| Compound | Space group | System | Functional | Remark | Result |
|---|---|---|---|---|---|
| hydroxylated monoclinic HfO2(-111), with 2.3 terminal OH and 2.3 bridging OH per nm² | - | surface O atom (bonded to 3 Hf, and to Hf of the adsorbate; 1.3 Å below the adsorbate-free surface's top heavy atom) beside the adsorbed product of the step O-Hf(NEtMe)3* + H2O → O-Hf(NEtMe)2(OH)* + HNEtMe (earlier: Hf(NEtMe)4 binds at O-H and loses NEtMe as HNEtMe), coverage 0.76 per nm² | PBEsol ΔSCF on r2SCAN+rVV10 geometries | its lab check passed, but had no case like this; the product may have lower forms | core-level O 1s binding energy (from the vacuum level of the adsorbate-free surface, calibrated to one measured line) 535.27 eV; core-level O 1s binding-energy shift (relative to the substrate's own line) -0.07 eV |
| aqueous species MoO$_{2}$Cl(OH)$_{2}$²⁻ | - | trigonal bipyramidal, doublet | ωB97M-V/SMD//B3LYP-D4 with no outer waters | - | intrinsic atomic orbital charge on Mo 1.65 e; intrinsic atomic orbital charge on the Cl ligand -0.73 e; mean intrinsic atomic orbital charge per oxo ligand -0.88 e; mean intrinsic atomic orbital charge per hydroxide ligand -0.58 e; intrinsic atomic orbital charge on the most positive H 0.374 e; spin population on Mo 0.86 |
| clean Si(001)-2x1 | - | reaction NH3(g) → NH2* + H* (dissociative adsorption) at neighbouring atoms of two dimers in one row (bare Ge and bare Ge), 2.36 nm² supercell | transition-state theory on HSE06-D3(BJ)//r2SCAN+rVV10 | r2SCAN+rVV10 missed its lab check on barriers; a state with two lone dangling bonds may have a lower, spin-polarized form | log10 of the rate of crossing the barrier in s⁻¹ (from the gas at 1 Torr, per free site, 600 °C) 1.6; log10 of the rate of crossing the barrier in s⁻¹ (from the gas at 1 Torr, per free site, 800 °C) 1.7; log10 of the rate of crossing the barrier in s⁻¹ (from the gas at 1 Torr, per free site, 1000 °C) 1.9 |
| the reaction TiCpCl3* + SiCl3* → TiCpCl2* + SiCl4* on Si-terminated TiSi(210) (axes b < c < a) | - | - | RPBE//rev-vdW-DF2 | this method puts whole depositions too far uphill | reaction energy (each species adsorbed separately) 0.69 eV |
| t-Hf$_{0.5}$Zr$_{0.5}$O$_{2}$:Y (P42/nmc) with 6.25% Y on the cation sublattice and 1.56% charge-compensating V_O on the O sublattice | - | -1% biaxial strain relative to the polar phase's (001) plane, lowest-energy orientation for this phase, one Hf$_{15}$Zr$_{15}$Y$_{2}$O$_{63}$ SQS cell | r2SCAN+rVV10 | - | mean Bader charge of Y 2.26 e; mean Bader charge of Hf 2.73 e; mean Bader charge of Zr 2.69 e; mean Bader charge of O -1.36 e |
| Ni$_{2}$Si | Pnma | point defect $\mathrm{Ni_{Si}}$ | RPBE + defect scattering theory | not checked against measurements | residual resistivity in the dilute limit (averaged over directions) 18.8 μΩ cm per at.% |
| bare Cu(111) surface | - | (cyclopentadienyl)tris(dimethylamido)hafnium adsorbed on a full inhibitor layer of ethanethiol (bound by EtSH → C2H5S* + ½ H2; 6.1 per nm²), less one molecule per cell,, 1.48 nm² supercell, gas pressure 10 Pa | transition-state theory on r2SCAN+rVV10 | not checked against measurements; with estimated vibrations | log10 of the equilibrium fractional coverage by the intact molecule, ignoring reactions (250 °C) -8.6 |
| H$_{3}$PO$_{4}$-induced Si–O bond scission in Si(CH$_{3}$)$_{2}$F–OSiH$_{3}$ (low-k OSG cluster model) in water | - | 3 additional explicit H₂O, etchant at 1 mol L⁻¹, associative reaction path | LC-ωPBE-D3(BJ)/SMD//B3LYP-D4 | this method missed its lab check; the change with temperature is unreliable | log10 of the Eyring rate per bond in s⁻¹ (80 °C, 1 mol/L of etchant) -1.6; log10 of the Eyring rate per bond in s⁻¹ (160 °C, 1 mol/L of etchant) -1.0 |
| clean NiAl(110) with adsorbed OH | - | adsorbed without dissociation, 1.08/nm² | r2SCAN+rVV10 | a lower site may have been missed | net Bader charge on the adsorbate -0.89 e; work function change on adsorption -0.58 eV; magnitude of the adsorbate's Hirshfeld spin moment 0.00 μB |
| cubic InP | F$\bar{4}$3m | point defect $\mathrm{In_{i}}$, charge +2, spin 1/2, about Td symmetry, nucleus: P with 4 In at 2.55 Å, 10.55 Å from the atom with the most spin, mean of 12 alike | r2SCAN on HSE06 geometries | the isotropic part lacks core polarization | isotropic ³¹P hyperfine coupling a 8.52 MHz; axial ³¹P hyperfine coupling b (A∥ = a + 2b) 0.99 MHz |
| TiSi2 | Cmcm | jump of one host Si atom into a neighboring Si vacancy, 2.38 Å jump with fractional vector 0, 0.12, 0.5, from the 4c Si site whose nearest neighbor is Si at 2.38 Å to an equivalent one | PBEsol + a wind-force scattering model | the same calculation in r2SCAN missed its lab check; the scattering model may not suit this case; its sign is often wrong in transition metals | electron-wind coefficient K, the wind's effective charge times the resistivity (negative if pushed along the electron flow) (current along the jump) 37 μΩ cm |
| gas-phase reaction CH2C(OH)CHCO → CH2CCCO + H2O | - | - | RPBE//PBE0-D3(BJ) | not checked against measurements | reaction enthalpy at 298 K 89.3 kJ/mol |
| the reaction SiCl3OC(CH3)(CHC(CH3)(O))* → SiCl2OC(CH3)(CHC(CH3)(O))* + Cl* on Si-terminated MnP-type RhSi(011) (axes b < a < c) | - | - | rev-vdW-DF2 | not checked against measurements; a lower, chelated state may have been missed | reaction energy (each species adsorbed separately) -1.36 eV |
| pair of neutral P and Cd atoms in vacuum | - | energies in the center-of-mass system, collision at zero impact parameter, lowest state found | scalar-relativistic r2SCAN | not checked against measurements | distance of closest approach (at 1000 eV) 0.551 Å; distance of closest approach (at 3000 eV) 0.3748 Å |
| W5Si3 | I4/mcm | W vacancy, the 4b W site | r2SCAN + dilute-defect thermodynamics | not checked against measurements | effective formation energy at low temperature (stoichiometric crystal) 0.51 eV |
| wurtzite AlN with Gd on 33.3% of the cation sites | - | (0001) film at +3% biaxial strain, one quasi-random Al32Gd16N48 cell, uniform polarization reversal through the layered hexagonal structure | r2SCAN+rVV10 | - | spontaneous polarization (half the charge switched along c) 92.6 μC/cm²; mean travel of the anions relative to the cations 0.987 Å; effective charge of an anion over its travel -3.07 e |